α-cristobalite SiO2(101) slab terminated by 4.9 single Si–OH groups per nm² of surface, etch step (*O)SiF3 + HCOOH(g) → *OH + SiF3(OCHO)(g) (HCOOH breaking the last Si-O back bond; once the site has reacted with 2 HF), lateral cell size: 1.63 nm² by HSE06-D3(BJ)//r²SCAN+rVV10 (remark: r2SCAN+rVV10 missed its lab check on barriers; a higher saddle may lie on the way; the saddle covers only a later part of the step; the saddle may be that of another motion) -> activation energy from the adsorbed state 1.15 eV, E_TS (relative to separated reactants) 0.43 eV, overall energy barrier (largest increase from any state to a subsequent one, including desorption) 1.33 eV